Simulation summary

[r2SCAN (on a learned potential's structures, which DFT didn't relax again where its forces were small, with any size correction from that potential's own relaxations)] Na3 Sb1 Te3 in P213, ion: Na, by: vacancy, directions: 1: V_Na hopping barrier E_mig for the easiest percolating pathway = 0.36 eV